Calculated properties

| compound | case | method | remark | ¹¹⁵In NMR quadrupolar coupling parameter C_Q [MHz] | EFG asymmetry parameter η |
|---|---|---|---|---|---|
| amorphous In-Zn-O with In:Zn = 1:2 | In atom (bonded to 5 O; 3.75 Å from the defect) at interstitial H (charge -1; as a hydroxyl; nearest metals Zn at 2.3 Å, Zn at 2.6 Å, Zn at 2.6 Å, Zn at 2.6 Å and Zn at 2.7 Å) | r²SCAN | such values missed their lab check, which had only other elements; a learned potential made the glass; it may ionize in a larger cell; metals trap two of the electrons, and in HSE06 such forms are almost never as stable as charge +1 | -214 | 0.89 |
| low-density a-InGaZnO<sub>4</sub> (ρ = 5.24 g/cm³) | In atom (bonded to 5 O at 2.09 to 2.20 Å), pristine structure from quench run 5 | r²SCAN | such values missed their lab check, which had only other elements; a learned potential made the glass | -223 | 0.62 |